formula  symmetry  system  functional  result
CdGa3  Cmmm  -1% uniaxial strain along [010]  SevenNet-0 (machine-learned potential)  strain energy per atom 0.008 meV per atom; longitudinal stress in uniaxial tension (+) or compression (−) -0.011 GPa
Ti2NbTe4  C2/m, no. 12  ε_biax = +0.75% in the (001) plane  PET-OMat-S (machine-learned potential)  strain energy per atom 1.006 meV per atom; mean in-plane stress σ∥ (positive = tensile) 0.857 GPa